Simulation summary

MgVI4 (R-3m), [11-20] axis strained uniaxially by +1.2%; optB88-vdW+U; magnetic moment per atom: 0.5 μB/atom
Li2TeIBr5 (Cm), [100] axis strained uniaxially by +1%; PBEsol+D3(BJ); strain energy: 0.286 meV/atom; uniaxial tensile stress (negative in compression): 0.381 GPa
Ga2SSe2 (Imm2); GGA-PBEsol; elastic Debye temperature θ_D: 246.5 K
SiGe (P-4m2); r²SCAN; volume per atom: 21 A^3/atom
Cs3CdH5 (I4/mcm); r2SCAN+D4; static ε_r: 8
MgHfIrIn (F-43m); BLYP; volume per atom: 19 A^3/atom
BaS2O6 (R3); SCAN+rVV10; ΔE_f: -2.0 eV atom⁻¹
Zn5S2SeTe2 (Cm), -1% biaxial strain in the (001) plane; HSE; longest center-to-vertex distance in the Zn coordination polyhedron: 2.644 Å; out-of-plane strain normal to (001): 0.941 %